First-principles data

DFT-PBEsol gives the Ca_Y defect (next to 12 Y) in LaY2 in P-6m2 (Ca doping level: 25%) a lattice parameter a of 3.624 Å, a lattice constant c of 17.67 Å, an average nearest-neighbor distance at the 12-coordinate dopant site of 3.657 Å and a relative change in mean atomic volume of 3.197 %.